At the DFT (r2SCAN) level, the point defect Al_Zn^{0} (site 2 of 4) in Mg3Zn8Al (Cm) (cell size N_atoms = 36) shows a mean radial shift ⟨Δr⟩ of the defect's first neighbours (negative if inward) of 0.016 angstrom and a greatest distance moved by any host atom of 0.018 angstrom.